Calculated properties

HSE06 gives Sr2PrSbO6 (space group P21/c) (remark: 4f levels left out) a calculated energy gap of 5.48 eV.
r2SCAN+rVV10 predicts that CuAmCl6 (copper americium chloride) (space group C2/m) has a calculated energy gap of 0.34 eV.
HSE06 gives Sr2AgCl6 (strontium silver chloride) (space group P21/c) a calculated energy gap of 1.48 eV.
r2SCAN gives intermetallic SrPd2Al (space group Pmmn) a calculated energy gap of 0.00 eV.
r2SCAN predicts that intermetallic Ta5V5Ga6 (space group Pm) has a calculated energy gap of 0.00 eV.
GW (G0W0@r2SCAN) predicts that Sr3Be2O5 (strontium beryllium oxide) (space group P21/c) has a calculated energy gap of 6.45 eV.
r2SCAN gives NiPd6Au2 (space group C2/m) a calculated energy gap of 0.00 eV.
HSE06 gives RaSr4Se5 (radium strontium selenide) (space group C2/m) a calculated energy gap of 3.02 eV.
r2SCAN predicts that Pd2NiSi (space group Cmcm) has a calculated energy gap of 0.00 eV.
HSE06 gives C8H16Cl2O4Pu (space group P-1) a calculated energy gap of 2.73 eV.
HSE06 gives S7 Sb2 Ta2 (space group Imm2) a calculated energy gap of 0.65 eV.
r2SCAN gives intermetallic ScMg4 (space group I4/m) a calculated energy gap of 0.00 eV.